First-principles data

polar o-HfO₂ co-doped on the cation sublattice with Mg (3.12%) and Nb (6.25%), stress-free, one quasi-random Hf29Nb2MgO64 cell; r2SCAN+rVV10; mean Bader net atomic charge on niobium 2.88 e; mean Bader net atomic charge on hafnium 2.73 e; mean Bader net atomic charge on magnesium 1.78 e; mean Bader net atomic charge on oxygen -1.35 e